compound & symmetry & theory & shear modulus [GPa] & Young's modulus [GPa] & Poisson ratio & density [g/cm³] & hydrostatic bulk modulus [GPa] & universal anisotropy index \\
\hline
Ni8Au & I4/mmm & DFT-r2SCAN & 88.5 & 232 & 0.31 & 10.9 & 206 & 0.53 \\